Simulation summary

[DFT (r2SCAN)] tetragonal K2AuH4 (I4/mmm, #139): average volume per atom = 19.3 Å^3/atom
[DFT (r2SCAN)] CaHgSb2 (P4/nmm): net magnetization = 0.00 μ_B/atom